## oxygen vacancy with 2 incorporated hydrogen atoms near the interface of amorphous Al$_{2}$O$_{3}$ on amorphous InGa$_{3}$Zn$_{2}$O$_{8}$, 0.7 Å into the amorphous Al2O3 from interface 1
DFT (r2SCAN) results
remark: one site in one model; one charge is only metastable; includes a wider rearrangement of the stack; the same calculation in HSE06 missed its lab check
transition level above valence band of amorphous InGa3Zn2O8 (+2/+1): 4.05 eV